WNb (space group Cmmm) by r2SCAN → theoretical bandgap 0.0 eV